DFT results

| compound | space group | system | functional | remark | result |
|---|---|---|---|---|---|
| TiSi2(C54)(001), rearranged from the bare surface, at 7.7 adsorbed F per nm² | - | reaction F(g) → F(surface), surface area of 1.57 nm² per cell | rev-vdW-DF2//r²SCAN+rVV10 | not checked against measurements; a rebuilt layer, which a real surface needn't reach | mean reaction energy (from zero up to this coverage) -5.40 eV |
| clean Co(0001) surface | - | surface Co atom (bonded to 9 Co, and to F of the adsorbate; level with the adsorbate-free surface's top heavy atom; one of 6 alike) beside reacted SF4 (split into F2S (on Co) and 2 × F (on Co)), adsorbed at a surface density of 1.19 × 10¹⁴ per cm² | r²SCAN+rVV10 | other products may be lower | shortest bond length Co-Co 2.41 Å; longest bond length Co-Co 2.55 Å; bond length Co-F (to the adsorbate) 2.03 Å |
| amorphous In-Ga-Zn-O (In:Ga:Zn = 3:1:1) | - | 14 Zn atoms, quenched, defect-free, sample ID 6 | DFT (r2SCAN) | not checked against measurements; a learned potential made the glass | mean initial-state Zn 1s binding-energy shift (of the 11 bonded to 4 O, relative to the mean of all) -0.09 eV |
| corundum (Al2O3) | - | magnesium substitutional on aluminum next to a gallium substitutional on aluminum (Mg_Al–Ga_Al), charge 0, spin 1/2, about C1 symmetry, nucleus: O with 2 Al at 1.84 to 1.95 Å and 1 Mg at 2.02 Å, with the most spin | PBEsol on HSE06 geometries | - | isotropic ¹⁷O hyperfine coupling a -22.2 MHz; axial ¹⁷O hyperfine coupling b (A∥ = a + 2b) -73.7 MHz; quadrupole coupling eQVzz/h of ¹⁷O -8.32 MHz; net spin on the atom (in its Voronoi cell) 0.477 electrons |
| bare θ-TaN(0001), ending in Ta | - | recoil ejection of N from the surface, PKA: N with 6 N–Ta bonds to the surface, depth from topmost atom: 1.47 Å, E_PKA = 11.13 eV, direction: outward normal, cell: 0.89 nm², temperature: 0 K, one trajectory | r²SCAN molecular dynamics | - | rise of the N (at 38.28 fs) 3.57 Å; rise of the N (at 45.78 fs) 4.01 Å; rise of the N (at 57.66 fs) 4.54 Å; rise of the N (at 72.64 fs) 5.07 Å; rise of the N (at 86.63 fs) 5.50 Å |
| amorphous form of Ga2O3 | - | O atom (bonded to 3 Ga; 3.89 Å from the defect) at an O vacancy (charge +2; the missing O was bonded to 4 Ga; nearest metals Ga at 2.1 Å, Ga at 2.2 Å, Ga at 2.3 Å, Ga at 2.5 Å and Ga at 3.4 Å) | DFT (r2SCAN) | not checked against measurements; a learned potential made the glass; without the cell's charged background, about 0.2 eV higher per unit of positive charge; with the core hole its sign may differ | initial-state O 1s binding-energy shift (relative to its element's mean in the defect-free film) -0.05 eV; initial-state O 1s binding-energy shift (relative to the same atom without the defect) 0.13 eV |
| regular Si-Si bond with added OH near the interface of SiO2 on Si0.75Ge0.25(001) strained to Si | - | 1.6 angstroms inside the Si0.75Ge0.25 from interface 1 | TASK | one site in one model; one charge is only metastable; a lower structure may be missing; its depth differs with its charge; the same calculation in HSE06 missed its lab check | transition level above valence band of Si0.75Ge0.25 (+1/0) 1.14 eV |
| Si(100)-p(2×2) (clean, buckled dimers) | - | C atom (in C2H6N; bonded to 3 H and N; one of 2 alike) of the adsorbed product of the step Ti(NMe2)4 → Ti(NMe2)3* + NMe2*, adsorbed at a surface density of 0.85 × 10¹⁴ per cm² | r²SCAN ΔSCF on r²SCAN+rVV10 geometries | its lab check passed, but had no case like this; the product may have lower forms | core-level C 1s binding energy (from the vacuum level of the adsorbate-free surface, calibrated to one measured line) 290.56 eV |
| Mo | Im-3m | O_i–S_Mo defect pair, 108-site supercell, pair distance 2.39 Å, no shared host neighbors, O coordinated to 5 Mo | DFT (r2SCAN) | not checked against measurements; the interaction reaches far, so further shells and periodic images may matter | binding energy (positive if they attract) 1.810 eV |
| single Fe adatom on unpassivated W-terminated WC(0001) | - | - | r²SCAN+rVV10 | - | distance to the nearest W atom (at its lowest site) 2.54 Å; height above the clean surface's outermost atom (at its lowest site) 1.88 Å; Bader charge (at its lowest site) 0.01 e; magnitude of its Hirshfeld spin moment (at its lowest site) 2.98 μB |
| homogeneous gas-phase protolytic reaction between WCl3I3 and HI producing WCl2I4 and HCl | - | - | r²SCAN-D4//ωB97X-D3(BJ) | the same calculation in ωB97M-V missed its lab check on transition metals' reaction enthalpies | reaction enthalpy at 298 K 9.0 kJ/mol |
| V_Si-2H complex near the Si4O5N2/Si(001) interface | - | distance from interface 1 into the Si: 3.4 Å | DFT (r2SCAN) | one site in one model; a nearby site is lower; a lower state of another sort isn't counted; not checked against measurements | binding energy (positive if bound) relative to 2 free H atoms (charge +2 before and after) 6.26 eV; binding energy (positive if bound) relative to 2 free H atoms (charge +1 before and after) 6.36 eV; binding energy (positive if bound) relative to 2 free H atoms (charge -1 before and after) 6.39 eV; binding energy (positive if bound) relative to 2 free H atoms (charge -2 before and after) 6.12 eV; binding energy (positive if bound) relative to 2 free H atoms (Fermi level at the CBM of Si) 6.39 eV |
| (101) face of α-cristobalite (SiO2) bearing 4.9 single silanols (≡Si–OH) per square nanometre | - | reaction O-H* + ZrCp(NMe2)3 → O-Zr(NMe2)3* + CpH (first ligand exchange), in-plane supercell area of 1.63 nm² | HSE06-D3(BJ)//r²SCAN+rVV10 with a ωB97M-V cluster correction | r2SCAN+rVV10 missed its lab check on barriers; a barrierless path may exist; a higher saddle may lie on the way; includes a rearrangement after desorption | overall barrier (largest rise from any state to a later one, desorption included) 1.03 eV |
| Ru(0001) surface with a 1/4 ML p(2×2) oxygen adlayer in hcp hollow sites | - | surface Ru atom (bonded to 9 Ru, and to Cl of the adsorbate; 1.2 Å below the adsorbate-free surface's top heavy atom) beside intact adsorbed GaCl3, adsorbed at a surface density of 0.99 × 10¹⁴ per cm² | PBEsol ΔSCF on r²SCAN+rVV10 geometries | its lab check passed, but had no case like this; at best metastable, as a reacted form is lower | core-level Ru 3d5/2 binding energy (from the Fermi level, calibrated to one measured line) 279.71 eV; core-level Ru 3d5/2 binding-energy shift (relative to the substrate's own line) -0.28 eV |
| GaN(10-10) (clean surface) | - | surface N atom (bonded to 3 Ga, and to Si of the adsorbate; level with the adsorbate-free surface's top heavy atom; one of 2 alike) beside reacted trisilylamine (split into H7NSi3 (on N) and 2 × H (on Ga)), adsorbed at a surface density of 1.01 × 10¹⁴ per cm² | r²SCAN on r²SCAN+rVV10 geometries | other products may be lower | Bader charge of N (ground state) -1.89 e; Bader charge of N (with the core hole, counting its charge) -1.51 e |
| p(2×2) asymmetric-dimer phase of bare Ge(100) | - | band of the torsion of CH3 bonded to N (mixed with the skeletal bend at Hf bonded to two Ge and three N; 4 modes per cell) at the reacting site after the step Hf(NMe2)4 → Hf(NMe2)3* + NMe2*, in-plane cell area of 1.3 nm² | rev-vdW-DF2 | not checked against measurements; the product may have lower forms | infrared intensity (per cell, field normal to the surface) 2.5 km/mol |